DFT results

According to MACE-MPA-0 (machine-learned potential), Ag4Cu5Al3 (space group P3m1) has an atomic volume of 14.7 A^3/atom.
According to rMS-RPBEl, C1 Cl6 Ga4 O1 (space group No. 160) (P = 1 GPa) has a reciprocal of the direction-averaged inverse hole effective mass of 1.138 m₀.